| Compound | Symmetry | Case | Functional | Remark | Result |
|---|---|---|---|---|---|
| the reaction Rh(Me-amd)(CO)2* → Rh(CH3NC(CH3)NCH2)(CO)2* + H* on Rh(111) | - | Me-amd: N,N'-dimethylacetamidinate | optB88-vdW//rev-vdW-DF2 | the same calculation in rev-vdW-DF2 missed its lab check; a ligand is bound by another atom than usual | barrier height from the adsorbed reactant to the transition state 0.71 eV |
| monoclinic ZrO2 | P21/c | As on O's site, on the O site with 4 Zr neighbours at a mean 2.21 Å, net spin 0 μB at charge +5 and 1 μB at charge +4, in a metastable form at charge +5 | r2SCAN + one-dimensional multiphonon theory with HSE06 coupling | it has rearranged away from the named sites; one charge is never the lowest (negative U); an unsure charge correction; the carrier changes its orbital on the way; from an extrapolated curve; other routes probably dominate; near or past the s-wave limit, so it only shows fast capture; such values missed their lab check badly, and real capture can be far faster | σn (direct multiphonon, 300 K, q = +5) 1.3e-13 cm² |
| beta-Si3N4 | - | Si_N-Si_N pair, charge -1, spin 1/2, on the N site with 3 Si at a mean 1.73 Å and the N site with 3 Si at a mean 1.73 Å, about C1 symmetry, nucleus: Si with 4 N at 1.72 to 1.80 Å, 2.7 Å from the atom with the most spin | r2SCAN on HSE06 geometries | this charge is never the stable one | integrated spin magnetization in the atom's Voronoi volume 0.151 electrons |
| diamond-cubic Ge | - | V_Ge-P_Ge pair, spin-polarized, total moment 0 μB at charge state -1 and 1 μB at charge state -2 | HISS | the spin is unsure; such barriers missed their lab check, and real ones can be far lower | classical activation energy for electron capture at charge -1, from the CC diagram 0.28 eV; Marcus-theory energy barrier to electron capture, initial charge -1 0.35 eV |
| amorphous InGaZnO_x (In/Ga/Zn molar ratio 2/3/1) | - | O atom (bonded to 1 In, 1 Ga and 1 Zn; 2.84 Å from the defect) at an O vacancy holding two H (charge +2; as one H on metal and a hydroxyl; the missing O was bonded to 1 In and 2 Ga; nearest metals Ga at 1.9 Å, In at 2.1 Å, Ga at 2.5 Å, In at 3.1 Å and Ga at 3.5 Å) | r2SCAN meta-GGA | such values missed their lab check; a learned potential made the glass | electric quadrupole coupling constant C_Q of the O-17 nucleus 5.27 MHz; quadrupole asymmetry parameter η 0.23 |
| LaF3(0001) | - | ligand transfer F* + Al(CH3)2(OCH3) → OCH3* + AlF(CH3)2, which hands OCH3 to a top La atom (originally bonded to 9 F), 1.33 nm² cell | RPBE//r2SCAN+rVV10 | not checked against measurements | adsorption energy of the reactant in the initial state, negative when bound -0.89 eV |
| amorphous InGaZnO_x (In/Ga/Zn molar ratio 3/1/1) | - | In atom (neighbours O at 2.01, 2.14, 2.15 and 2.28 Å; H at 1.75 Å; nearest metal Ga at 2.97 Å; 1.75 Å from the defect) at an O vacancy with one H 2.7 Å away (charge -1; as H on metal; the missing O was bonded to 4 In; the metals nearest to the vacant site are In at 1.9 Å, In at 2.3 Å, In at 2.6 Å, In at 2.7 Å and In at 2.8 Å) | r2SCAN meta-GGA | not checked against measurements; a learned potential made the glass; it may ionize in a larger cell; metals trap two of the electrons, and in HSE06 such forms are almost never as stable as charge +1; without the cell's charged background, about 0.2 eV higher per unit of positive charge; with the core hole its sign may differ | ΔEB(In 1s, initial state) with respect to the pristine-film In average -0.11 eV; In 1s binding energy shift without final-state effects, relative to the same atom in the absence of the defect -0.26 eV |
| baddeleyite-type HfO2 | - | Zr_Hf-In_Hf pair, charge 0, spin 1/2, about C1 symmetry, nucleus: O with 3 Hf at 2.09 to 2.15 Å and 1 O at 2.33 Å, 2.33 Å from the atom with the most spin | r2SCAN on HSE06 geometries | in a test radical the isotropic part was over 25% off the all-electron value | isotropic ¹⁷O HFCC -58.1 MHz; ¹⁷O dipolar hyperfine coupling T (A∥ = a_iso + 2T) -49.6 MHz |
| pristine iridium (111) substrate | - | N atom (bonded to C and W, and to Ir of the surface) of intact adsorbed W(NtBu)2(NMe2)2, adsorbate coverage of 0.63 per nm² | PBEsol ΔSCF on r2SCAN+rVV10 geometries | not checked against measurements | core-level N 1s binding-energy shift (relative to N bonded to C and W in gaseous W(NtBu)2(NMe2)2, after adding the adsorbate-free surface's work function) 1.10 eV |
| interstitial Ni in amorphous InGaZnO4 | - | q = +3, mean over supercells | PBEsol on r2SCAN geometries | not checked against measurements; a learned potential made the glass; charge or spin leaves the guest in some cells; an electronic state is unsure | ΔE‡ for 10 Å migration from the lowest-energy site 3.07 eV |
| amorphous oxide of In and Ga in the atomic ratio 1:2 | - | O atom (neighbours Ga at 2.04 Å (which has 5 O), In at 2.14 Å (5 O), In at 2.26 Å (6 O), In at 2.26 Å (5 O); 2.24 Å from the defect) at an O vacancy (charge +2; the missing O was bonded to 3 In and 1 Ga; nearest metals In at 2.3 Å, In at 2.3 Å, Ga at 2.5 Å, In at 2.9 Å and Ga at 3.6 Å), smeared by 1 eV, energy axis anchored to the peak position measured for ZnO | r2SCAN with half a core hole | such values missed their lab check; a learned potential made the glass; includes a lasting rearrangement of the glass | leading-edge position of the O K-edge XAS at σ_abs = 0.25 Mb 531.89 eV; O K-edge XAS intensity-weighted average energy (IWAE, 528–548 eV) 538.24 eV; O K-edge NEXAFS peak position (1st of 3) 533.7 eV; energy position of oxygen K-edge XANES peak 2 of 3 539.1 eV; O K-edge XANES peak position (peak 3 of 3) 544.1 eV |
| AlH3(N(CH3)3) adsorbed on Ru(0001) precovered with 3.1 Me-amd per nm² | - | 1.59 nm² cell, Me-amd: N,N'-dimethylacetamidinate | r2SCAN+rVV10//rev-vdW-DF2 | the same calculation in rev-vdW-DF2 missed its lab check on clean surfaces | adsorbate binding energy (negative = attractive) -2.88 eV |
| Si-H bond breaking of SiH(GeH3)2-H, modeling SiGe, by water with the help of H3PO4 in aqueous medium | - | 1 M etchant, +3 explicit H2O, direct reaction, no adduct formed | LC-ωPBE-D3(BJ)/SMD//B3LYP-D4 | this method missed its lab check | free energy of activation ΔG_act (25 °C, max. rise from reactants or any prior minimum) 133.9 kJ mol⁻¹; log10 of the per-bond transition state theory rate in s⁻¹ at 25 °C in 1 M etchant -10.7 |
| TiN/Al0.86B0.14N/TiN stack in short circuit ((0001)-oriented wurtzite film, Ti-terminated (111) electrodes) | - | 8 cation layers thick, ordered alloy with zigzag minority-cation chains, rock-salt TiN strained to match the film, single domain | PBEsol with a finer k-mesh on r2SCAN+rVV10 geometries | the same calculation in HSE06 missed its lab check; an interface reacted | φBn at the interface where P points from the electrode into the film 1.53 eV; electron barrier height for polarization directed toward the interface 1.93 eV; hole injection barrier at the electrode from which the polarization points away 2.90 eV; Φp (P pointing toward the interface) 2.50 eV |
| the reaction Co(EtCp)2* → Co(cyclo[C(CHCH3)CHCHCHCH])(EtCp)* + H* on Si-terminated CoSi2(111) precovered with 5.4 Cl per nm² | - | 1.49 nm² cell | r2SCAN+rVV10//rev-vdW-DF2 | the same calculation in rev-vdW-DF2 missed its lab check on clean surfaces' barriers; includes a transfer of charge that depends on the cell, and is probably overstated | barrier height from the adsorbed reactant to the transition state 1.35 eV |
| amorphous InGaZnO_x (In/Ga/Zn molar ratio 2/1/1) | - | random atom, in the absence of defects | HSE06 ΔSCF on r2SCAN geometries | not checked against measurements; a learned potential made the glass | mean In 3d core-level binding-energy shift over 16 sites (relative to the In mean in the defect-free film) -0.04 eV; In 3d chemical shift with respect to the average In 3d binding energy in the defect-free film, lowest of 16 sites -0.62 eV; In 3d core-level shift (CLS) from the mean In 3d BE of the defect-free film, maximum across 16 sites 0.75 eV; 1σ of the In 3d CLS (N = 16 sites) 0.32 eV; ΔEB(In 3d) relative to the In average in the defect-free film (mean of the 7 sites coordinated to 5 O) 0.09 eV; ΔEB(In 3d) relative to the In average in the defect-free film (mean of the 9 sites coordinated to 6 O) -0.14 eV |
| ordered Ga0.75Al0.25P | P-43m | Na_Al center, chemically ordered alloy, growth conditions giving the lowest formation energy, Δμ(Na) = -0.71 eV, Δμ(Al) = -1.18 eV with respect to elemental Na and Al | r2SCAN with HSE06 band edges | not checked against measurements | energy of formation for net charge +3 with the electron chemical potential at the VBM 3.82 eV; energy of formation for net charge 0 with the electron chemical potential at the VBM 3.39 eV; energy of formation for net charge -2 with the electron chemical potential at the VBM 4.84 eV; energy of defect formation with the Fermi level at the gap centre 2.56 eV |
| V_O with added S near the a-Al2O3/a-InGa3Zn2O8 interface | - | z = 0.7 Å into amorphous Al2O3, with z = 0 at interface 1 | TASK | one site in one model; one charge is only metastable; the defect moves or rebonds away from this site; includes a wider rearrangement of the stack; an unsure charge correction; its depth differs with its charge; the same calculation in HSE06 missed its lab check | (+4/+3) charge transition level above the VBM of amorphous InGa3Zn2O8 -0.09 eV |
| ScF3(100) at its fivefold site | - | ligand transfer F* + Sn(acac)2 → acac* + SnF(acac), which hands acac to a top Sc atom (originally bonded to 5 F), 1.62 nm² cell | HSE06-D3(BJ)//r2SCAN+rVV10 | r2SCAN+rVV10 missed its lab check on barriers; a higher saddle may lie on the way; a lower path may exist; the saddle covers only a later part of the step | transition-state energy relative to the initial state of the path 0.32 eV; TS energy relative to separated reactants -1.50 eV |
| free-standing Hf0.5Zr0.5O2 slab (parent phase: monoclinic P21/c, orientation: (-111), cation layers: 6) | - | Hf and Zr in alternate planes, with 2 H2O taken up on each face, doped with 1 Ge for Hf per 44 Å² cell, dopants in the middle layers | r2SCAN+rVV10 | not checked against measurements; sensitive to the arrangement of H; its sign can depend on which middle layer the dopants took | doping-induced change in the work function difference between faces (initially higher vacuum-level face minus initially lower) 0.02 eV |
| In diffusion along the Ir(111)/O-terminated α-quartz SiO2(0001) coincidence interface | - | 13:4 lattice match, 13.9° rotation, strains of -0.4% and -0.4% in SiO2 | DFT (PBEsol) | the same calculation in r2SCAN missed its lab check; an idealized interface | diffusion barrier of the In_IrV_Ir pair along [-101] 2.73 eV; diffusion barrier of the In_IrV_Ir pair along [1-21] 2.73 eV |
| N vacancy with added F near the Al2SiO5/GaN(0001) interface | - | 1.5 Å deep in GaN, interface 1, Ga-face (0001) GaN/Al2SiO5 | r2SCAN meta-GGA | one site in one model; the defect moves or rebonds away from this site; not checked against measurements | E_bind of F (isolated-atom reference, positive = stable against loss of the atom), same charge +1 with and without the atom 3.76 eV |
| a bilayer of SnSSe (S-Sn-Se from the bottom) on PtSe2 in AbC BcA stacking | - | sites lettered from the bottom, anions in capitals, strained to a common lattice | rev-vdW-DF2 with spin-orbit coupling | not checked against measurements | valence-band maximum (VBM) energy referenced to the upper vacuum level, at a fraction 0.31 of the path from Γ to K -5.443 eV; VBM weight on layer 1 from the bottom 86 %; VBM weight on layer 2 from the bottom 14 %; CB edge position (M point) vs. top vacuum level -5.289 eV; layer 1 character of the conduction-band minimum (bottom layer = 1) 4 %; layer 2 character of the conduction-band minimum (bottom layer = 1) 96 % |
| melt-quenched amorphous InGaZnO4 (quench rate 3 K/ps) | - | Ga atom (bonded to 5 O at 1.88 to 2.04 Å), no defects, quench #6 | r2SCAN meta-GGA | such values missed their lab check; a learned potential made the glass; the sign means little, as η is near 1 | ⁷¹Ga QCC (C_Q) 13.1 MHz; quadrupole asymmetry parameter η 0.93 |
| amorphous oxide of In and Zn in the atomic ratio 5:1 | - | O atom (bonded to 3 In and 1 Zn; 2.93 Å from the defect) at an O vacancy holding two H (charge +2; as one H on metal and a hydroxyl; the missing O was bonded to 2 In and 1 Zn; nearest metals Zn at 1.8 Å, In at 2.2 Å, In at 2.5 Å, In at 3.4 Å and In at 3.4 Å) | r2SCAN meta-GGA | not checked against measurements; a learned potential made the glass; without the cell's charged background, about 0.2 eV higher per unit of positive charge; with the core hole its sign may differ | ΔEB(O 1s, initial state) with respect to the pristine-film O average 0.62 eV; O 1s binding energy shift without final-state effects, relative to the same atom in the absence of the defect 0.27 eV |
| an extra Zn atom in amorphous Ir45Ta55 | - | relaxed from the largest voids, mean over sites | PBEsol on r2SCAN geometries | not checked against measurements; a learned potential made the glass; other atoms move most in some hops | insertion energy at the transition state of the easiest hop, with respect to bulk Zn 1.49 eV |
| amorphous oxide of In and Zn in the atomic ratio 2:1 | - | Zn atom (bonded to 5 O; 3.50 Å from the defect) at an O vacancy with one H 2.8 Å away (charge -1; as H on metal; the missing O was bonded to 3 In; the metals nearest to the vacant site are In at 1.4 Å, Zn at 2.0 Å, Zn at 2.4 Å, In at 2.5 Å and Zn at 3.2 Å) | LAK on r2SCAN geometries | such values missed their lab check; a learned potential made the glass; the structure isn't a minimum in HSE06; it may ionize in a larger cell; metals trap two of the electrons, and in HSE06 such forms are almost never as stable as charge +1 | zinc-67 quadrupolar coupling C_Q -19.0 MHz |
| ordered Hf0.5Zr0.5O2 | Pc | V_O-W_Hf pair, polar orthorhombic phase, Hf and Zr in alternate (001) planes, charge +1, spin 1/2, on the O site with 2 Hf and 2 Zr at a mean 2.19 Å, about C1 symmetry, nucleus: O with 1 W at 2.03 Å, 1 Zr at 2.11 Å and 1 Hf at 2.12 Å, 2.03 Å from the atom with the most spin | r2SCAN on HSE06 geometries | - | ¹⁷O quadrupolar coupling constant CQ -2.61 MHz; integrated spin magnetization in the atom's Voronoi volume 0.016 electrons |
| an O vacancy near the interface of Al2O3 on Al0.25Ga0.75N(0001) | - | 4.8 Å into the amorphous Al2O3 from interface 1, the Ga face, (0001), of Al0.25Ga0.75N against Al2O3, total charge 0, reaction: the O vacancy + H2 → 2 H on its cations | HISS | one path at one site in one model; an end point may not be fully relaxed; more than one step, with one saddle converged; the path dips below its start; not checked against measurements | forward reaction barrier 0.50 eV |
| the gas-phase dissociative electron attachment e⁻ + PtCl2(cod) → PtCl(cod)⁻ (rearranged) + Cl | - | cod: 1,5-cyclooctadiene | PBE0-D3(BJ)//ωB97X-D3(BJ) | not checked against measurements | 0 K thermochemical threshold energy 1.98 eV |
| CO on hydroxylated MgO(111) with a bridging-OH density of 13.1 per nm² | - | associative (non-dissociative) adsorption at 1.09 nm⁻² | ωB97M-V//r2SCAN+rVV10 | not checked against measurements | electronic adsorption energy ΔE_ads, exothermic negative -0.12 eV |
| N on Si's site with added H near the interface of SiO2 on Si0.75Ge0.25(001) strained to Si | - | 2.4 Å deep in Si0.75Ge0.25, measured from interface 1 | HSE06 hybrid DFT | one site in one model | net spin polarization N↑ − N↓ in charge state +1 1 μB; largest local magnetic moment by Hirshfeld analysis, on Si, charge state +1 0.44 μB |